## MgCuAl2 (space group Cmcm), (001) surface, 3.6 Å film
PET-MAD-S 1.6 (machine-learned potential) results
surface energy: 1.6 J/m2

## ordered PtGe<sub>0.5</sub>Si<sub>0.5</sub>(010) slab (space group Pmc2<sub>1</sub>, No. 26), d<sub>slab</sub> = 6.1 Å
LDA results
remark: doubtful: it includes the strain energy of another functional's geometry
surface energy: 2.1 J/m2